Crystal  System  Theory  Remark  Result
gaseous LaCl3(NMe3)  name: trichloro(trimethylamine)lanthanum  binary-encounter-Bethe (BEB) theory on Hartree-Fock orbitals with an ωB97M-V threshold  not checked against measurements  peak total electron-impact ionization cross section 23.9 Å²; electron energy at the peak of the ionization cross section 74 eV
gaseous TeF2  name: tellurium difluoride  binary-encounter-Bethe (BEB) theory on G0W0 levels//ωB97X-D3(BJ)  this method missed its lab check  peak total electron-impact ionization cross section 6.78 Å²
gaseous SnEt2Cl  name: chlorodiethyltin  binary-encounter-Bethe (BEB) theory on G0W0 levels//ωB97X-D3(BJ)  this method missed its lab check  peak total electron-impact ionization cross section 20.4 Å²
gaseous BiMe3  name: trimethylbismuth  binary-encounter-Bethe (BEB) theory on Hartree-Fock orbitals with an ωB97M-V threshold  this method missed its lab check  peak total electron-impact ionization cross section 14.1 Å²